Calculated properties

Q: What does r2SCAN+rVV10 give for MnGeSe4 (C2/m)?
A: The bulk modulus is 37 GPa.

Task: estimate the HSE06 result for NbCoNi2Al4 (P4/mmm).
Answer: density of states within about 0.2 eV of the Fermi level 0.209 states/eV per atom, spin polarisation near the Fermi level -6.35 % and largest spin moment on one atom 1.785 μB

Task: estimate the PET-OMat-S (machine-learned potential) result for SnC12Si (R3m) (remark: without LO-TO splitting).
Answer: highest zone-center phonon 1256 cm⁻¹

Task: estimate the r²SCAN result for V3B4 (Immm).
Answer: longest distance from B to its first shell of neighbours 1.756 Å